First-principles data

We ran ωB97X-D3(BJ) on the gas-phase reaction Hf(CH3O)(MeCp)2(CH3) + HOSiH2OSiH2OH → Hf(OSiH2OSiH2OH)(CH3O)(MeCp)2 + CH4 (second reactant: a molecular model of a pair of neighbouring silanols; surface modeled: silica) and found that its H-O distance (shorter reacting bond in the second reactant) is 0.96 Å, its H-O Mayer bond order (shorter reacting bond in the second reactant) is 0.94 and its H-O distance (longer reacting bond in the second reactant) is 0.97 Å.